Compound	Symmetry	Theory	Result
Tb2S3	No. 62	HSE06	V/N 22 Å³ per atom
TiWPd6	No. 123	r2SCAN	V/N 15 Å³ per atom
CsZr6Se8	No. 25	r2SCAN	ρ 5.76 g/cc; cohesion energy 5.18 eV/atom; total density of states (TDOS) at EF 0.477 per eV per atom
Hf2ZrC3	No. 71	r2SCAN	shear modulus 187 GPa; E 446 GPa
K2ReO4	I4/mmm	r2SCAN	V/N 15 Å³ per atom
Zr8Pb3C7	P-3m1	r2SCAN	E_f -0.8 eV/atom
celestine (SrSO4)	-	r2SCAN, without spin-orbit coupling, over all directions	effective mass of electrons 0.50 m₀
Rb2MgCl4	No. 139	HSE06	calculated smallest direct gap 6.59 eV